Computed values

Formula	Symmetry	System	Theory	Remark	Result
rhombohedral Co3NiSi4	R3, rhombohedral	neutral Ni vacancy, 32-atom supercell, elemental reference states	PBE	-	defect formation energy 1.09 eV
trigonal ScInSe3	P3m1, trigonal	ultrathin sheet, 2L	PET-OMat-S+D3(BJ) (machine-learned potential)	-	cleavage energy 0.48 J/m2
monoclinic Sb4SeS3I4	Pm, monoclinic	-	PBE+D3(BJ)	-	mean electron mass 0.33 m_e
KSb2	Fd-3m	neutral K vacancy, 24-atom cell, K-rich	r2SCAN+rVV10	doubtful: it includes the strain energy of another functional's geometry	defect formation energy 2.25 eV
orthorhombic HfZr2TiO8	Cmmm, orthorhombic	(010) face, d_slab = 10.3 Å	PBE	-	electron affinity 5.26 eV
Zn4SO3	P-43m	-	PET-OMAD-S+D3(BJ) (machine-learned potential)	-	bulk modulus 127 GPa
cubic K4ICl3	Pm-3m, cubic	-	PBE+SOC	-	energy of formation -2.02 eV/atom
rhombohedral HfTaSi2	R-3m, rhombohedral	neutral Ta on the Hf site, 28-atom supercell, elemental reference states	PBEsol	-	defect formation energy 1.18 eV